Compound  Symmetry  Case  Theory  Result
K2CeCu2Se4  C2/m  -  r²SCAN+rVV10  absolute value of eQV_zz/h at the copper nucleus 6.30 MHz; position of the highest-frequency peak in the copper NQR spectrum 3.52 MHz
AlN  P4$_{2}$/mnm, no. 136  -  DFT-r2SCAN  valence-band hole effective mass within the ab plane 1.2 m_0; effective mass of holes in the c direction 3.0 m_0
Ir$_{6}$Zn$_{5}$Ga  Immm, no. 71  -  DFT-r2SCAN  absorptive part of the interband relative permittivity at 3 eV 12; absorptive part of the interband relative permittivity at 5 eV 5.5
RaSrInSbO$_{6}$  F-43m, no. 216  -  DFT-r2SCAN  minimum antimony–oxygen bond distance d$_{min}$ 1.99 Å; minimum indium–oxygen bond distance d$_{min}$ 2.15 Å; minimum radium–oxygen bond distance d$_{min}$ 2.93 Å; minimum strontium–oxygen bond distance d$_{min}$ 2.93 Å
ScFe4Ru  F-43m  99Ru Mössbauer spectrum  DFT-r2SCAN  Ru Mössbauer shift δ (w.r.t. Ru metal) -0.23 mm/s; e²qQ for Ru 0.00 mm/s
Hf$_{6}$CuP$_{2}$  P-62m, no. 189  -  DFT-r2SCAN  ρλ along the worst axis 31.4 ×10⁻¹⁶ Ω m²
Ta$_{2}$Ru$_{5}$AlB$_{2}$  P4/mbm, no. 127  -  DFT-r2SCAN  elastic modulus c$_{11}$ 497 GPa; elastic modulus c$_{12}$ 193 GPa; elastic modulus c$_{13}$ 172 GPa; elastic modulus c$_{33}$ 511 GPa; elastic modulus c$_{44}$ 154 GPa; elastic modulus c$_{66}$ 177 GPa
Ca$_{2}$La$_{2}$Y  P-3m1, no. 164  -  DFT-r2SCAN  crystal density 3.77 g/cm³